ωB97X-D3(BJ) run on gaseous Sn(NMe2)4, name: tetrakis(dimethylamido)tin (TDMASn) finished: Hirshfeld charge on the Sn atom = 0.66 e, Hirshfeld charge on each dimethylamido ligand = -0.16 e
ωB97M-V//ωB97X-D3(BJ) run on gaseous TiCpF2, name: (cyclopentadienyl)difluorotitanium (remark: not checked against measurements; a ground state's spin is unsure) finished: adiabatic electron affinity = 0.60 eV, anion vertical detachment energy = 0.96 eV